| compound | symmetry | functional | result |
|---|---|---|---|
| La2RhZn2 | No. 12 | r2SCAN meta-GGA | worst-axis ρ0λ 25.7 ×10⁻¹⁶ Ω m² |
| Ca2Ag5Au4 | No. 69 | r2SCAN meta-GGA | worst-axis ρ0λ 20.9 ×10⁻¹⁶ Ω m² |
| Co5Ni | No. 8 | r2SCAN meta-GGA | worst-axis ρ0λ 8.59 ×10⁻¹⁶ Ω m²; transport spin polarisation 64 % |
| Y2IrSi2 | C2/m | r2SCAN meta-GGA | worst-axis ρ0λ 46.7 ×10⁻¹⁶ Ω m²; transport spin polarisation 35 % |
| TmFe6Ga6 | Immm | r2SCAN meta-GGA | worst-axis ρ0λ 29.2 ×10⁻¹⁶ Ω m²; transport spin polarisation 68 % |
| YMgGaGe2 | No. 156 | r2SCAN meta-GGA | worst-axis ρ0λ 99.8 ×10⁻¹⁶ Ω m² |
| Y6RuS4 | No. 63 | r2SCAN meta-GGA | worst-axis ρ0λ 51.2 ×10⁻¹⁶ Ω m² |
| Ti2CP | No. 194 | r2SCAN meta-GGA | worst-axis ρ0λ 15.8 ×10⁻¹⁶ Ω m² |